At the RPBE//r²SCAN+rVV10 level, H/NiSi(010) (coverage 7.1 atoms nm⁻², clean starting surface, Pnma cell with b shortest) (cell area 1.13 nm²) (remark: a rebuilt layer, which a real surface needn't reach; the starting surface has a lower form) shows a work function of 4.74 eV and a change in work function from the unmodified surface of 0.19 eV.
At the rev-vdW-DF2 level, an adlayer of ScCp on Al/Sc-terminated Al3Sc(111) (A = 2.03 nm²) shows a Φ(θ = 2.0 nm⁻²) of 3.65 eV, a Δq_Bader per adsorbate (mean, negative for electron gain) at 2.0 nm⁻² of 0.67 e, a Φ(θ = 2.5 nm⁻²) of 3.63 eV, a Δq_Bader per adsorbate (mean, negative for electron gain) at 2.5 nm⁻² of 0.66 e, a Φ(θ = 3.0 nm⁻²) of 3.60 eV and a Δq_Bader per adsorbate (mean, negative for electron gain) at 3.0 nm⁻² of 0.65 e.
According to rev-vdW-DF2, an adlayer of NH on the Si-terminated (110) surface of Mo₅Si₃ (A = 1.01 nm²) has a Φ(θ = 1.0 nm⁻²) of 4.65 eV, a Δq_Bader per adsorbate (mean, negative for electron gain) at 1.0 nm⁻² of -1.18 e, a Φ(θ = 4.0 nm⁻²) of 3.70 eV, a Δq_Bader per adsorbate (mean, negative for electron gain) at 4.0 nm⁻² of -1.26 e, a Φ(θ = 6.0 nm⁻²) of 3.08 eV and a Δq_Bader per adsorbate (mean, negative for electron gain) at 6.0 nm⁻² of -1.35 e.
At the DFT-r2SCAN level, an isolated 1.94 nm thick (100) slab of AlRh (Pm3̄m) (13 atomic planes, top and bottom surfaces terminated by aluminum) (remark: this method missed its lab check on elements' work functions; magnetic here, unlike the bulk, perhaps spuriously) shows a work function of 4.07 eV.
At the PBEsol on rescaled r²SCAN geometries level, a free-standing 0.48 nm thick (111) film of Nb (Im-3m) (5 atomic layers) (remark: this method missed its lab check on elements' work functions) shows a work function of 3.77 eV.
At the DFT-r2SCAN level, an isolated 0.71 nm thick (0001) slab of WC (P6̄m2) (5 atomic planes, top and bottom surfaces terminated by tungsten) (remark: this method missed its lab check on elements' work functions) shows a work function of 5.04 eV.
According to DFT-r2SCAN, a free-standing 0.73 nm thick (110) film of Ag (Fm-3m) (5 atomic layers) (remark: this method missed its lab check on elements' work functions) has a work function of 4.13 eV.
At the rev-vdW-DF2 level, an adlayer of CN on Si-terminated TaSi2(10-12) (1.53 nm² cell) (remark: the surface itself rearranges; lies above a mixture of thinner and denser layers in rev-vdW-DF2) shows a Φ(θ = 7.9 nm⁻²) of 7.29 eV and a Δq_Bader per adsorbate (mean, negative for electron gain) at 7.9 nm⁻² of -1.33 e.